Simulation summary

A neutral titanium monovacancy (VTi) (site 3 of 4) in Ti3Se5 (space group P-1) (32-atom simulation cell, Ti-rich chemical potentials) was studied in DFT-LDA (remark: doubtful: it includes the strain energy of another functional's geometry), where its E_f equals 3.65 eV. Within mBEEF, a neutral indium monovacancy (VIn) in In2CuMnS4 (space group I-42m) (32 atoms per supercell, pure elements as reference) (remark: doubtful: it includes the strain energy of another functional's geometry) is found to have an E_f of -1.68 eV. Neutral interstitial nitrogen (N_i) in Sr2Au3CuGa4 (space group C222) (30 atoms per supercell, pure elements as reference) was studied in DFT (PBEsol), where its E_f equals 0.52 eV. A neutral carbon monovacancy (VC) in Ti6CO2 (space group Pnnm) (36 atoms per supercell, pure elements as reference) was studied in DFT (PBEsol), where its E_f equals 1.96 eV.